DFT results

SiMe3(OMe) adsorbed on amorphous SiO2 with 4.1 F per nm², not dissociated, surface concentration 0.69E14 cm-2 by r2SCAN+rVV10 (remark: one small patch, and a learned potential made the glass; the surface is metastable, as it has a lower form) -> substrate deformation energy E_def,sub 0.12 eV, deformation energy of the adsorbate 0.05 eV, interaction energy (E_int) of the distorted fragments, adsorbate and surface -0.85 eV, nonlocal correlation contribution to the adsorption energy (dispersion) -0.50 eV
F adatom on amorphous Al2O3 with 7.2 OH/nm², θ = 0.90 nm⁻² by r2SCAN+rVV10 (remark: one small patch, and a learned potential made the glass; the surface is metastable, as it has a lower form; a bond of the surface opens) -> substrate deformation energy E_def,sub 3.51 eV, interaction energy (E_int) of the distorted fragments, adsorbate and surface -6.10 eV, nonlocal correlation contribution to the adsorption energy (dispersion) -0.07 eV, change in zero-point vibrational energy on adsorption 0.06 eV, highest harmonic vibrational frequency of the adsorbate 787 1/cm
SiMe3Cl adsorbed on bare Si(100), with buckled dimers (p(2×2)), not dissociated, surface concentration 0.85E14 cm-2 by r2SCAN+rVV10 (remark: at best metastable, as a reacted form is lower in r2SCAN+rVV10) -> substrate deformation energy E_def,sub 0.11 eV, deformation energy of the adsorbate 0.09 eV, interaction energy (E_int) of the distorted fragments, adsorbate and surface -0.88 eV, nonlocal correlation contribution to the adsorption energy (dispersion) -0.28 eV
SiMe3Cl adsorbed on hydroxylated monoclinic HfO2(-111), with 2.3 terminal OH, 2.3 bridging OH and 2.3 H2O per nm², not dissociated, surface concentration 0.76E14 cm-2 by r2SCAN+rVV10 -> substrate deformation energy E_def,sub 0.08 eV, deformation energy of the adsorbate 0.03 eV, interaction energy (E_int) of the distorted fragments, adsorbate and surface -0.79 eV, nonlocal correlation contribution to the adsorption energy (dispersion) -0.37 eV